Computed values

1. Co3Ta2S8 [Pbam]: r²SCAN average volume per atom 19 A^3/atom
2. CaMnCoAs2 [Cm]: r²SCAN average spin moment per Mn atom including induced moments 3.84 μB, average spin moment per Co atom including induced moments 2.01 μB
3. C20H14O2 [P-1]: r2SCAN+rVV10 H–O nearest-neighbor distance 0.99 Å, C–H nearest-neighbor distance 1.08 Å, smallest carbon–carbon separation d_min 1.36 Å
4. RbCo2SbBr8 [R-3]: HSE largest sphere-integrated Co moment magnitude 2.58 μB
5. Mn2SiF8 [C2/m]: r2SCAN+U bulk elastic modulus 93 GPa
6. SrCo5As3 [Cmcm]: r²SCAN ΔEf -0.3 eV atom⁻¹
7. AgSbSBr2 [Cmcm]: r2SCAN+rVV10 effective electron mass in the a direction 0.17 m_0, me*[001] 0.32 m_0, electron effective mass along the b axis 4.2 m_0
8. C15H12N6O3Zn [P-1]: r2SCAN+rVV10 shifted to the HSE06 gap long-wavelength refractive index 1.76, optical dielectric constant 3.08, index of refraction at 589 nm 1.81, double refraction at long wavelengths 0.411, Δn at 589 nm 0.469, Abbe number (νd) 19
9. RuIr2 [I4/mmm]: r²SCAN ρ × λ (worst axis) 6.29 ×10⁻¹⁶ Ω m²
10. ScFe2B6 [Immm]: r²SCAN average volume per atom 8 A^3/atom
11. Ag3PdSc3O8 [C2/m]: r²SCAN hole effective mass at 2 degrees from the crystallographic a direction 1.4 m_0, mh* along b 3.4 m_0, hole effective mass mh* at 2° from the (001) normal 12 m_0
12. C26H22CuN4O10 [P-1]: r2SCAN+rVV10 shifted to the HSE06 gap principal refractive index at 589 nm (28° from b) 1.62, principal refractive index at 589 nm (axis inclined 37° to c) 1.76, refractive index n at 42° from [100] (λ = 589 nm) 1.90
13. Hf4GaP [P4/mcc]: r²SCAN volume-specific absorption cross-section σ_abs/V of a small sphere in H₂O (400–700 nm) 15 μm²/μm³, volume-specific absorption cross-section σ_abs/V of a small sphere in H₂O (700–1350 nm) 4.9 μm²/μm³
14. Ca3W2Si3O12 [Ia-3d]: r2SCAN+U Si–O nearest-neighbor distance 1.64 Å, W–O nearest-neighbor distance 2.13 Å, Ca–O nearest-neighbor distance 2.41 Å
15. Hf2SbTe2 [P2_1/m]: r2SCAN+rVV10 density of states at the Fermi level with spin-orbit coupling 0.50 per eV per atom
16. K4NaU3O12 [Im-3m]: r²SCAN electric field gradient Vzz at K 0.11 ×10²¹ V/m², asymmetry parameter η of the K EFG tensor 0.00, magnitude of CQ(K) 0.156 MHz, frequency of the uppermost K NQR line 0.078 MHz, electric field gradient Vzz at Na 0.00 ×10²¹ V/m²